Simulation summary

We ran r2SCAN with spin–orbit coupling on Cr5Ge3C in P6_3/mcm and found that its MAE density is -0.27 MJ/m³ and its magneto-crystalline anisotropy energy E_MCA is -0.040 meV per magnetic atom.
We ran HSE06 with spin–orbit coupling on In0.375Al0.5625Ga0.0625P/GaAs, strained to Al0.3125Ga0.6875As (001) and found that its conduction band offset ΔE_c (positive if lower in In0.375Al0.5625Ga0.0625P) is -0.122 eV.
We ran r2SCAN on the 197Au Mössbauer spectrum of Sr2PtAuP2 in P-6m2 and found that its Mössbauer quadrupole splitting of gold is 5.26 mm/s, its zz component of the Au electric-field-gradient tensor in its principal axis system is 49.6 ×10²¹ V/m² and its asymmetry parameter of the electric field gradient at Au is 0.00.
When the 197Au Mössbauer spectrum of SrAuSi2 in P2_1/m is calculated with r2SCAN, the Mössbauer quadrupole splitting of gold is 1.82 mm/s, the zz component of the Au electric-field-gradient tensor in its principal axis system is 15.9 ×10²¹ V/m² and the asymmetry parameter of the electric field gradient at Au is 0.71.
When EuCoF6 in P-1 is calculated with r2SCAN+U shifted to the HSE06 gap, the photon energy at which the direct absorption coefficient reaches 1 μm⁻¹ is 4.27 eV, the computed energy difference ΔE (absorption onset minus band gap) is 0.08 eV, the photon energy at which the direct absorption coefficient reaches 10 μm⁻¹ is 5.11 eV, the direct absorption coefficient at 589 nm is 0.00 per μm and the ideal PCE at 0.5 μm absorber thickness (direct transitions only) is 0.0 %.
We ran GW (G₀W₀@HSE06) on Ag2CdSnSe3S in Cm and found that its computed E_g is 1.26 eV.
When RbAuNpSe3 in Cmcm is calculated with r2SCAN+rVV10, the zz component of the Au electric-field-gradient tensor in its principal axis system is -10.0 ×10²¹ V/m² and the asymmetry parameter of the electric field gradient at Au is 0.08.
When LiAgPuO4 in Imma is calculated with r2SCAN shifted to the HSE06 gap, the direct absorption coefficient at 589 nm is 29 per μm.
We ran r2SCAN on LiGaCr4O8 in F-43m and found that its Curie-Weiss temperature θ_CW is -283 K.
When CsNaOsO4 in I-4 is calculated with r2SCAN, the zz component of the Os electric-field-gradient tensor in its principal axis system is 19.7 ×10²¹ V/m², the asymmetry parameter of the electric field gradient at Os is 0.00, the magnitude of the Os quadrupole coupling constant is 409 MHz and the highest Os NQR frequency is 205 MHz.
When Zr3PdPt2Zn2Al in Amm2 is calculated with r2SCAN, the zz component of the Al electric-field-gradient tensor in its principal axis system is -0.53 ×10²¹ V/m².
We ran r2SCAN+rVV10 on Mg4MnSe5 in I-4 and found that its one-dimensional r.m.s. amplitude of vibration of magnesium atoms at 298 K is 0.125 Å, its one-dimensional r.m.s. amplitude of vibration of manganese atoms at 298 K is 0.125 Å and its one-dimensional r.m.s. amplitude of vibration of selenium atoms at 298 K is 0.116 Å.
We ran r2SCAN with HSE06 band edges on interstitial Hf (Hf_i) in Ba4Hf3O10 in I4/mmm (in the growth environment that most promotes this defect) and found that its formation energy for E_F in the middle of the band gap is 0.66 eV.
We ran r2SCAN with spin–orbit coupling on FeCo5 in Cmmm and found that its MAE density is 0.29 MJ/m³ and its magneto-crystalline anisotropy energy E_MCA is 0.020 meV per magnetic atom.
We ran r2SCAN on the 193Ir Mössbauer spectrum of NiPdIrO6 in P-31c and found that its Mössbauer quadrupole splitting of iridium is 0.97 mm/s, its zz component of the Ir electric-field-gradient tensor in its principal axis system is 6.30 ×10²¹ V/m² and its asymmetry parameter of the electric field gradient at Ir is 0.00.
When Ba12Pd6Sb in Im-3 is calculated with r2SCAN, the magnitude of the Pd quadrupole coupling constant is 122 MHz, the highest Pd NQR frequency is 35.1 MHz, the zz component of the Sb electric-field-gradient tensor in its principal axis system is 0.48 ×10²¹ V/m², the asymmetry parameter of the electric field gradient at Sb is 0.00, the magnitude of the Sb quadrupole coupling constant is 6.28 MHz and the highest Sb NQR frequency is 1.88 MHz.